formula	space group	experiment	theory	remark	energy of formation [eV/atom]
Zr2TiS3H3Br3	Cm	-	rev-vdW-DF2	-	-1.3
AlAsO4	Cmmm	AlAsO4 (P3121): formation enthalpy -1431.1 kJ/mol (298.15 K)	HSE06	-	-2.1
CdIn2GeO6	R-3	-	HSE06	doubtful: it includes the strain energy of another functional's geometry	-1.5
MgBeSn2P2As2	P1	-	r2SCAN	-	-0.3
Si4CGe3	P-4m2	-	r2SCAN	-	0.2
chalcopyrite CuGaTe2	-	formation enthalpy -168.2 kJ/mol	r2SCAN+rVV10+SOC	-	-0.3
AuIrSe2	R-3m	-	N12	-	-0.2
Ga4P3As	R-3m	-	HSE06	-	0.0
Zr3P2O3	Cmcm	-	r2SCAN+D3(BJ)-ATM	-	-2.3
SrPbO2 (strontium lead oxide)	Pmc21	-	LDA	-	-2.3
ZrIr2Zn	P4/mmm	-	PBEsol	-	-0.7
Ga2GeS	I-42d	-	vdW-DF2	-	-0.4
Ga4PBiSb2	R3m	-	HSE06	doubtful: it includes the strain energy of another functional's geometry	-0.2
Ni2PdSi2 (nickel palladium silicide)	P4/mbm	-	r2SCAN+rVV10	-	-0.5
LaYIn2O6 (lanthanum yttrium indium oxide)	Pmn21	-	SevenNet-0 (machine-learned potential)	-	-2.5
SrNbNO2	P4mm	-	LDA	doubtful: it includes the strain energy of another functional's geometry	-2.6
MoSn2	I4/mcm	-	mBEEF	-	0.0
InAlS2	I212121	-	HSE06	doubtful: it includes the strain energy of another functional's geometry	-0.7
Fr2KLuI6 (francium potassium lutetium iodide)	Fm-3m	-	LDA	-	-1.7
Rb2H4SeSI2	Pmm2	-	r2SCAN	-	-0.8
intermetallic Zr2VAl3	R-3m	-	LDA	doubtful: it includes the strain energy of another functional's geometry	-0.4
intermetallic RuCu3	Cmmm	-	TPSS	-	0.2
intermetallic RuSn2	I4/mcm	-	HSE06	doubtful: it includes the strain energy of another functional's geometry	-0.2
intermetallic Ta2NbAl9	Fmmm	-	optB88-vdW	-	-0.4